DFT results

| crystal | space group | theory | mean atomic volume [Å^3/atom] |
|---|---|---|---|
| monoclinic Ba₂PbS₄Sr | P2/m | PET-MAD-S 1.6+D3(BJ) (machine-learned potential) | 29.5 |